According to r2SCAN+rVV10, C6H8ClNO (P21/c) has a Vzz at the O nucleus of 16.4 ×10²¹ V/m², a η of the EFG at O of 0.94, a modulus of the oxygen nuclear quadrupole coupling e²Qq/h of 10.2 MHz, a frequency of the uppermost O NQR line of 2.71 MHz, a Vzz at the N nucleus of 2.13 ×10²¹ V/m² and a η of the EFG at N of 0.17.
According to r²SCAN, Y3CuAu3 (No. 44) has a Vzz at the Cu nucleus of 7.41 ×10²¹ V/m², a η of the EFG at Cu of 0.10, a modulus of the copper nuclear quadrupole coupling e²Qq/h of 39.4 MHz and a frequency of the uppermost Cu NQR line of 19.7 MHz.